First-principles data

Within Boltzmann equation in PET-MAD, on a structure that the potential relaxed and DFT didn't, Ba<sub>2</sub>As<sub>3</sub>P<sub>4</sub>I (space group P2<sub>1</sub>/m) (temperature: 300) is found to have a share of the lattice thermal conductivity that is tunnelling between modes at 300 K by the Boltzmann equation in a learned potential of 13 %, a share of the heat-carrying phonons' scattering that is by four-phonon collisions at 300 K by the Boltzmann equation in a learned potential of 14 % and a free path beyond which half of the heat is carried at 300 K by the Boltzmann equation in a learned potential of 10.6 nm.